DFT results

formula	space group	functional	heat of formation [eV atom⁻¹]
tetragonal Mg4P2Se	P4/mmm	DFT (LDA)	-0.54